Calculations on an ordered alloy with Sc on 1 of 8 Al sites in AlN (P63mc) (wurtzite structure, neutral Al7ScN8 cell of symmetry P3m1, in shear on (10-10) along [-12-10], other stresses relaxed) with DFT-r2SCAN yield a true shear stress τ at γ = 21% of 14.0 GPa and a true shear stress τ at γ = 24.5% of 13.6 GPa.